DFT results

Formula & Space group & System & Theory & Remark & Result \\
\hline
single Mo impurity in organosilicate low-k glass (SiCOH) with one methyl group for each three Si & - & q = 0, average of the lowest-energy sites of the cells & DFT-r2SCAN & not checked against measurements; the glass is a bond-switching model & formation energy with μ_Mo = E(bulk Mo) 4.82 eV; solution energy relative to a free molybdenum atom -0.80 eV \\
cubic HfN & Fm$\bar{3}$m, No. 225 & ruthenium dopant on a nitrogen site, rich limits from the elemental reference phases or the onset of spontaneous vacancy formation, neglecting secondary compound phases & DFT-r2SCAN & not checked against measurements & defect formation energy of dissolved Ru, Hf-rich chemical potentials, bulk Ru reference 4.06 eV; defect formation energy of dissolved Ru, N-rich chemical potentials, bulk Ru reference 4.95 eV \\
Ta & Im-3m & O trapped at a vacancy, O next to 5 Ta, including the vacancy's formation, O taken from O2 gas & RPBE on rescaled r²SCAN geometries & not checked against measurements & energy of solution ΔE$_{sol}$ (ZPE not included) -1.32 eV; dissolution energy with r2SCAN zero-point correction -1.28 eV \\
single interstitial Co atom in a-SiO$_2$ & - & charge q = +3, E$_F$ − E$_{VBM}$ = E$_g$/2, mean of the per-cell minimum-energy sites & HSE06 on r²SCAN geometries & not checked against measurements; a learned potential made the glass; charge or spin leaves the guest in some cells; an electronic state is unsure & solution energy relative to a free cobalt atom 3.62 eV \\
an extra Ru atom in amorphous Ta3N5 & - & charge +1, Fermi level at mid-gap, mean over cells' lowest sites & DD-PBE0 on r²SCAN geometries & not checked against measurements; a learned potential made the glass; charge or spin leaves the guest in some cells; the glass settled further in some cells & solution energy relative to a free ruthenium atom -6.21 eV \\
organosilicate glass (SiCOH) with two methyl groups to three Si (modelled as Si27C18O45H54) & - & one He atom, at one cell's lowest site, centred 2.76 Å from the nearest atom of the undisturbed glass, closest contact He to H 2.78 Å & r²SCAN on r²SCAN+rVV10 geometries & not checked against measurements; the glass is a bond-switching model & gas insertion energy E$_{ins}$ (w.r.t. the free gas, negative for binding) 0.00 eV \\
single interstitial Ag atom in a-W$_{36}$Si$_{14}$N$_{50}$ & - & largest interstitial voids as initial sites, relaxed, arithmetic mean over sites & PBEsol on r²SCAN geometries & not checked against measurements; a learned potential made the glass & formation energy with μ_Ag = E(bulk Ag) 0.93 eV \\
V atom dissolved interstitially in amorphous SiO$_2$ & - & charge q = +1, E$_F$ − E$_{VBM}$ = E$_g$/2, mean of the per-cell minimum-energy sites & DFT-r2SCAN & not checked against measurements; a learned potential made the glass & formation energy with μ_V = E(bulk V) 1.95 eV; solution energy relative to a free vanadium atom -2.70 eV \\
interstitial Al in amorphous SiOCN containing 11% H & - & q = 0, average of the lowest-energy sites of the cells & DD-PBE0 on r²SCAN geometries & not checked against measurements; the glass is a bond-switching model & solution energy relative to a free aluminum atom -2.44 eV \\
orthorhombic CMo$_2$ & Pbcn, No. 60 & ruthenium dopant on a carbon site, rich limits from the elemental reference phases or the onset of spontaneous vacancy formation, neglecting secondary compound phases & DFT-r2SCAN & not checked against measurements & defect formation energy of dissolved Ru, Mo-rich chemical potentials, bulk Ru reference 4.53 eV; defect formation energy of dissolved Ru, C-rich chemical potentials, bulk Ru reference 5.04 eV \\
extra Al atom in borophosphosilicate glass with 3 B and 2 P per 14 Si & - & charge q = +1, E$_F$ − E$_{VBM}$ = E$_g$/2, mean of the per-cell minimum-energy sites & HSE06 on r²SCAN geometries & not checked against measurements; the glass is a bond-switching model & solution energy relative to a free aluminum atom -5.42 eV \\
OSG network (SiCOH) of composition Si$_{30}$C$_{10}$O$_{55}$H$_{30}$ with a third as many CH3 groups as silicon atoms & - & one NH3 molecule, at the minimum-energy site of one simulation cell, centre 2.22 Å from the closest atom of the guest-free glass, closest contact N···Si = 2.01 Å & r²SCAN+rVV10 & not checked against measurements; the glass is a bond-switching model & gas insertion energy E$_{ins}$ (w.r.t. the free gas, negative for binding) -0.38 eV; ZPE correction to the solution energy 0.16 eV \\
a-SiOₓ (x = 1.75, Si$_{40}$O$_{70}$ model) & - & one Ar atom, at the minimum-energy site of one simulation cell, centre 3.2 Å from the closest atom of the guest-free glass, closest contact Ar···O = 3.25 Å & rev-vdW-DF2 on r²SCAN+rVV10 geometries & not checked against measurements; the glass is a bond-switching model & gas insertion energy E$_{ins}$ (w.r.t. the free gas, negative for binding) -0.25 eV \\
a-Sc$_2$O$_3$ & - & one H2O molecule, at the minimum-energy site of one simulation cell, centre 1.94 Å from the closest atom of the guest-free glass, closest contact H···O = 1.26 Å & rev-vdW-DF2 on r²SCAN+rVV10 geometries & not checked against measurements; a learned potential made the glass; bonds of the glass change; for the intact gas, which may also react with the glass & gas insertion energy E$_{ins}$ (w.r.t. the free gas, negative for binding) 0.68 eV \\
one additional Ru atom in an sp²-bonded amorphous BN network & - & q = 0, average of the lowest-energy sites of the cells & HSE06 on r²SCAN geometries & not checked against measurements; the glass is a bond-switching model; the glass settled further in some cells & solution energy relative to a free ruthenium atom -3.40 eV \\
single interstitial Mg atom in a-Ta$_{50}$N$_{32}$O$_{18}$ & - & largest interstitial voids as initial sites, relaxed, arithmetic mean over sites & PBEsol on r²SCAN geometries & not checked against measurements; a learned potential made the glass; the glass settled further at some sites & formation energy with μ_Mg = E(bulk Mg) -1.31 eV \\